rhombohedral Ag7In6 (R-3m), neutral point defect Vac_Ag (6-fold site), 26-atom supercell by r²SCAN (remark: doubtful) → density of states within about 0.4 eV of the Fermi level 0.357 states/eV per atom
tetragonal Ca2ScRh7P3 (I-4m2), neutral point defect Vac_P (4-fold site), 26-atom supercell by PBEsol → density of states within about 0.4 eV of the Fermi level 0.699 states/eV per atom
orthorhombic La2Pd3ZnGe4 (C222) by r²SCAN → density of states within about 0.4 eV of the Fermi level 0.390 states/eV per atom
tetragonal MgRu2B2 (P4/mbm) by LDA → density of states within about 0.4 eV of the Fermi level 0.418 states/eV per atom
Ru2GaB (P21/m) by r²SCAN+SOC → density of states within about 0.4 eV of the Fermi level 0.390 states/eV per atom
cubic HfRhCuAl (F-43m), point defect Sc_Hf, substitution level 1/8 by PBEsol → density of states within about 0.4 eV of the Fermi level 0.569 states/eV per atom
orthorhombic Sr2Zn4In3Ge (C222), point defect Hg_Zn (site 2 of 3), substitution level 1/12 by r²SCAN → density of states within about 0.4 eV of the Fermi level 0.341 states/eV per atom
cubic PuPt2 (Fd-3m), neutral point defect Pu_Pt, 24-atom supercell by r²SCAN → density of states within about 0.4 eV of the Fermi level 1.218 states/eV per atom, spin polarisation near the Fermi level 65.61 %, net spin moment of the cell 48.46 μB, largest spin moment on one atom 5.289 μB
tetragonal Pt7ZnSi2 (I4/mmm), neutral point defect Si_i, 30-atom supercell by r²SCAN → density of states within about 0.4 eV of the Fermi level 0.353 states/eV per atom
hexagonal Ti2GaN (P63/mmc), point defect Ag_Ga, substitution level 1/8 by HSE03 → density of states within about 0.4 eV of the Fermi level 0.355 states/eV per atom
orthorhombic Ti5TaAl6 (Cmmm), neutral point defect Vac_Ti (next to 8 Al, 1 Ta and 3 Ti), 36-atom supercell by r²SCAN+SOC → density of states within about 0.4 eV of the Fermi level 0.743 states/eV per atom
tetragonal SrAu4As2 (P42/mnm), neutral point defect Au_As, 28-atom supercell by GAM → density of states within about 0.4 eV of the Fermi level 0.276 states/eV per atom
monoclinic TaMoS3Te (Pm), point defect As_S (site 1 of 6), substitution level 1/12 by r²SCAN → density of states within about 0.4 eV of the Fermi level 0.463 states/eV per atom
ScPt6Al (P4/mmm) by HSE12 → density of states within about 0.4 eV of the Fermi level 0.430 states/eV per atom
hexagonal Ta2W3C5 (P-6m2), neutral point defect C_i, 40-atom supercell by r²SCAN+D3(BJ)-ATM → density of states within about 0.4 eV of the Fermi level 0.305 states/eV per atom
monoclinic La3RuTe (C2/m), point defect Br_Te, substitution level 1/6 by r²SCAN (remark: doubtful: the cells may differ in a second way, such as a distortion that only some of them made, so their differences needn't come from the stated change) → density of states within about 0.4 eV of the Fermi level 0.692 states/eV per atom